Simulation summary

1. CH3CH2CH3 adsorbed on Al-terminated Al3Ta(110): r2SCAN+rVV10//rev-vdW-DF2 (remark: the same calculation in rev-vdW-DF2 missed its lab check on binding energies) harmonic free energy of adsorption at 10 Pa and 200 °C 0.77 eV, harmonic free energy of adsorption at 10 Pa and 300 °C 0.98 eV, harmonic free energy of adsorption at 10 Pa and 400 °C 1.18 eV